Computed values

1. Amm2 BaTiO3 (010)/Pnma LaCrO3 (100) interface: r²SCAN+rVV10 with HSE06 band edges VBM of the film relative to the substrate -0.85 eV, CBM of the film relative to the substrate -1.74 eV
2. R-3m BaSiF6(10-10) on P213 RuGe(100): r²SCAN+rVV10 with HSE06 band edges VBM of the film relative to the substrate -5.91 eV, CBM of the film relative to the substrate 3.85 eV
3. F-43m AlSb(110) on I4/mmm XeF2(101): r²SCAN+rVV10 with HSE06 band edges VBM of the film relative to the substrate 2.18 eV, CBM of the film relative to the substrate -0.14 eV
4. Immm CsS (101)/C2/c Lu2SiO5 (20-1) interface: r²SCAN+rVV10 with HSE06 band edges VBM of the film relative to the substrate 1.69 eV, CBM of the film relative to the substrate -2.12 eV
5. F-43m AlP (110)/I-42d CuAlSe2 (110) interface, lattice match 2: HSE06 (remark: this method missed its lab check) VBM of the film relative to the substrate -0.34 eV, CBM of the film relative to the substrate -0.38 eV
6. P42/nmc HfO2(001) on Fm-3m SrSe(100): r²SCAN+rVV10 with HSE06 band edges VBM of the film relative to the substrate -3.05 eV, CBM of the film relative to the substrate 0.31 eV
7. I-42d CuGaTe2 (110)/R-3m RbHoS2 (10-14) interface: r²SCAN+rVV10 with HSE06 band edges (remark: 4f levels left out) VBM of the film relative to the substrate 1.40 eV, CBM of the film relative to the substrate -0.55 eV
8. I-42d CuInTe2 (110)/I-42d AgGaTe2 (110) interface: r²SCAN+rVV10 with HSE06 band edges (remark: not checked against measurements) VBM of the film relative to the substrate 0.12 eV, CBM of the film relative to the substrate -0.10 eV
9. P-4m2 HgCdTe2 (100) [zincblende (110)]/I-42d AgInTe2 (110) interface, lattice match 2: HSE06 (remark: not checked against measurements) VBM of the film relative to the substrate -0.08 eV, CBM of the film relative to the substrate -0.42 eV
10. Pnma Sr2Ge (100)/P63/mmc InSe (0001) interface: r²SCAN+rVV10 with HSE06 band edges VBM of the film relative to the substrate 1.36 eV, CBM of the film relative to the substrate 1.02 eV
11. F-43m BeTe(110) on F-43m CdS(110): r²SCAN+rVV10 VBM of the film relative to the substrate 1.18 eV
12. F-43m AlAs (110)/P-4m2 AlInP2 (100) [zincblende (110)] interface, lattice match 3: r²SCAN+rVV10 with dielectric-dependent hybrid r²SCAN band edges (remark: this method missed its lab check) VBM of the film relative to the substrate 0.04 eV, CBM of the film relative to the substrate -0.09 eV
13. P-3m1 SrZn2As2(0001) on P-3m1 Ac2O3(0001): r²SCAN+rVV10 with HSE06 band edges VBM of the film relative to the substrate 3.13 eV, CBM of the film relative to the substrate -0.67 eV
14. I-42d MgGeP2(110) on I-42d CdSiAs2(110), fit 2: r²SCAN+rVV10 with HSE06 band edges (remark: this method missed its lab check) VBM of the film relative to the substrate -0.51 eV, CBM of the film relative to the substrate 0.12 eV
15. I-42d MgGeAs2(101) on I-42d AgAlSe2(101), fit 3: r²SCAN+rVV10 with dielectric-dependent hybrid r²SCAN band edges (remark: this method missed its lab check) VBM of the film relative to the substrate 0.70 eV, CBM of the film relative to the substrate -0.40 eV
16. I4/mcm Ba3SiO5(112) on Pnnm InS(100): r²SCAN+rVV10 with HSE06 band edges VBM of the film relative to the substrate 1.32 eV, CBM of the film relative to the substrate 4.37 eV